Simulation summary

DFT (PBEsol) gives the (001) facet of SrSeO4 (strontium selenate) (I41/a, #88) (6.1 Å film) a specific surface energy of 0.40 J m-2.
DFT (PBEsol) gives Ni3PdSc4(10-10) surface (R-3m, #166) (3.9 Å film) a density of states N(E) averaged over approximately E_F ± 0.2 eV of 0.805 states/eV per atom.
HSE06 hybrid DFT gives the neutral point defect V_N in Ti5Ge3N (P63/mcm, #193) (36-atom cell) a density of states N(E) averaged over approximately E_F ± 0.4 eV of 0.432 states/eV per atom.
DFT (PBEsol) gives CuPd3Ba3(001) surface (C2/m, #12) (14.9 Å film) a work function Φ of 2.57 eV.
PBEsol+DMFT predicts that CoIr(001) surface (I41/amd, #141) (3.7 Å film) has a maximum PM-phase persistent d-shell moment of 0.807 μ_B, a largest instantaneous d-shell moment m_inst of 1.654 μ_B and a ratio of the quasiparticle effective mass to the band mass of 1.896.
EAM (force field) gives AuNi2Zr2 (P4/mbm, #127) (remark: doubtful: it relaxed to a cell whose proportions differ from the given one's by over 8%) a G_H of 35.13 GPa, a Hill-averaged Young's modulus of 97.48 GPa, a stiffness matrix element C11 of 177.7 GPa, a stiffness matrix element C12 of 110.5 GPa, a stiffness matrix element C13 of 141.5 GPa and a stiffness matrix element C33 of 162.4 GPa.
DFT (PBEsol) gives the neutral point defect v_Nb in Mo2VNb (Fm-3m, #225) (32-atom cell, from the pure elements) an energy of formation of 3.77 eV.
BLYP predicts that a neutral Si vacancy (next to 3 Co and 1 Ni) in HfCoNiSi3 (R3m) (24-atom cell, from the pure elements) (remark: doubtful: it includes the strain energy of another functional's geometry) has an energy of formation of 0.24 eV.